strontium yttrium silver selenide (SrYAgSe<sub>3</sub>) (P2<sub>1</sub>/m, #11), neutral yttrium vacancy defect, 24-atom cell, from the pure elements by DFT (LDA) (remark: doubtful: it includes the strain energy of another functional's geometry) -> ΔE<sub>f</sub> 7.67 eV
tungsten molybdenum germanide (WMoGe<sub>4</sub>) (P4/mmm, #123), (110) slab, 7.0 Å film by vdW-DF3-opt1 -> vacuum work function 4.58 eV
FeNiSe4 (C2/m), sheet, 1 layer by DFT (r2SCAN) -> vacuum work function 5.26 eV
Fe<sub>2</sub>LaAsN (Cmcm, #63) by DFT (r2SCAN) -> mean density of states in a window of roughly ±0.4 eV centred on E<sub>F</sub> 0.667 states/eV per atom, Hill shear modulus 86.22 GPa, Young's modulus (Voigt–Reuss–Hill average) 219.3 GPa, VRH Poisson's ratio 0.272, longitudinal sound velocity v<sub>l</sub> (polycrystalline) 5.909 km/s, isotropic aggregate V<sub>S</sub> 3.307 km/s
MgSc2Pd4Sn (R-3m), (11-20) surface, 4.6 Å film by DFT-PBEsol -> vacuum work function 3.80 eV
magnesium carbide (MgC<sub>2</sub>) (P4<sub>2</sub>/mnm, #136), rhenium incorporated on the magnesium sublattice, 1 in 16 by hybrid DFT (HSE06) (remark: doubtful: two programs disagree under PBEsol) -> max. atomic spin moment m<sub>s</sub> 0.563 μ_B
Ag<sub>2</sub>NaPS<sub>4</sub> (I-42m, #121) by DFT (r2SCAN) -> elastic stiffness c33 43.71 GPa, elastic stiffness c44 18.14 GPa, highest Γ-point phonon frequency of the simulation cell 515.6 cm-1, VRH Poisson's ratio 0.389, longitudinal sound velocity v<sub>l</sub> (polycrystalline) 4.023 km/s, isotropic aggregate V<sub>S</sub> 1.715 km/s
SnSi<sub>5</sub>C<sub>6</sub> (R3, #146) by DFT (LDA) -> calculated largest E<sub>g</sub> near the Fermi energy 2.281 eV, calculated HOMO-LUMO energy gap ΔE<sub>HL</sub> 2.281 eV
VMnAl<sub>2</sub> intermetallic (F-43m, #216), (110) slab, 12.4 Å film by DFT (LDA) (remark: doubtful: it includes the strain energy of another functional's geometry) -> E<sub>surf</sub> 2.83 J m⁻²
zirconium copper aluminum silicide (Zr<sub>3</sub>CuAl<sub>3</sub>Si<sub>2</sub>) (P-62m, #189), (10-10) slab, 5.8 Å film by optB88-vdW -> vacuum work function 3.28 eV
Hf<sub>3</sub>SiN, (110) film, about 10 Å thick (on the ordered crystal's own axes), with Zr for the outermost Hf by DFT (r2SCAN) -> vacuum work function 3.50 eV
Ga<sub>8</sub>N<sub>7</sub>P (Cm, #8), neutral nitrogen vacancy defect (site 5 of 5), 32-atom cell by DFT (r2SCAN) -> calculated largest E<sub>g</sub> near the Fermi energy 0.899 eV, calculated HOMO-LUMO energy gap ΔE<sub>HL</sub> 0.000 eV